Formula & Symmetry & System & Method & Remark & ΔH$_{f}$ [eV/atom] \\
\hline
Nb2NiAl3 & P63/mmc & - & HSE & doubtful: it includes the strain energy of another functional's geometry & -0.59 \\
hexagonal Ge$_{5}$Si & #189 & - & TM & doubtful: it includes the strain energy of another functional's geometry & 0.03 \\
monoclinic CuVO$_{3}$ & #8 & - & vdW-DF2 & doubtful: it includes the strain energy of another functional's geometry & -2.01 \\
hexagonal Mg$_{3}$Zr$_{4}$ & #176 & - & r²SCAN & - & 0.03 \\
monoclinic La$_{8}$Sb$_{4}$AsS$_{3}$ & #12 & - & MACE-MPA-0 (machine-learned potential) & - & -1.61 \\
monoclinic Mg$_{4}$Al$_{3}$GaS$_{10}$ & #8 & - & revTPSS & doubtful: it includes the strain energy of another functional's geometry & -1.24 \\
monoclinic Hg$_{2}$Ge$_{2}$PAs$_{3}$ & #5 & - & PBEsol+D3(BJ) & doubtful: it includes the strain energy of another functional's geometry & 0.07 \\
monoclinic Mn$_{2}$CoPd$_{3}$Ni$_{9}$ & #8 & - & GGA-PBEsol & - & 0.07 \\
rhombohedral Ti$_{3}$Rh$_{4}$Au & #166 & - & HSE & doubtful: it includes the strain energy of another functional's geometry & -0.89 \\
monoclinic Y$_{3}$PSbAs & #12 & - & r2SCAN+D3(BJ) & doubtful: it includes the strain energy of another functional's geometry & -1.69 \\
HfNiSi2 & P4/nmm & - & PET-OMat-S (machine-learned potential) & - & -0.63 \\
Hf3Sb & I-4 & - & HSE & doubtful: it includes the strain energy of another functional's geometry & -0.47 \\
monoclinic FeMnPtPd$_{2}$Ni$_{3}$ & #6 & - & GGA-PBEsol & - & 0.00 \\
orthorhombic TiV$_{2}$SnO & #63 & - & r²SCAN & - & -0.97 \\
monoclinic HfZrTaS$_{6}$ & #8 & sheet, 1L & rev-vdW-DF2 & - & -1.43 \\
rhombohedral CoPdNi$_{3}$ & #160 & - & GGA-PBEsol & - & 0.07 \\
monoclinic Cs$_{2}$PbSbH & #11 & - & r2SCAN+rVV10 & - & -0.43 \\
Ba3Zn2P4 & C2/m & - & r²SCAN & - & -1.01 \\
cubic Ti$_{4}$Rh$_{4}$AsP$_{3}$ & #215 & - & vdW-DF3-opt2 & - & -0.95 \\
monoclinic Sn$_{6}$AsTe$_{3}$S$_{2}$ & #12 & - & GGA-PBEsol & - & -0.29 \\
CeCu2K2S4 & C2/m, No. 12 & - & r²SCAN & - & -1.39 \\
orthorhombic calcium metaplumbate (CaPbO$_{3}$) & #62 & - & r2SCAN+rVV10 & - & -2.01 \\
MgSnSi2O6 & R3 & - & PBEsol+D3(BJ) & doubtful: it includes the strain energy of another functional's geometry & -2.40 \\
monoclinic BaAs$_{2}$P & #12 & - & GGA-PBEsol & - & -0.65 \\
orthorhombic TiNb$_{2}$Co$_{8}$Al & #42 & - & r²SCAN & - & -0.11 \\
Mn3Fe4 & C2/m & - & GGA-PBEsol & - & 0.07 \\
Hf2Ti2Se7Te & Pm & - & r2SCAN+D3(BJ) & - & -1.34 \\
hexagonal BaPd$_{2}$Ge & #194 & - & vdW-DF3-opt1 & doubtful: it includes the strain energy of another functional's geometry & -0.64 \\
trigonal TaWC & #164 & - & DFT-LDA & doubtful: it includes the strain energy of another functional's geometry & -0.37 \\
TiNbAu8 & P4/m & - & HSE & - & -0.17 \\
tetragonal Ac$_{4}$Cu$_{4}$O$_{4}$SeS$_{3}$ & #107 & - & HSE & - & -2.20 \\
tetragonal V$_{8}$Pt & #139 & - & optB88-vdW & doubtful: it includes the strain energy of another functional's geometry & -0.21 \\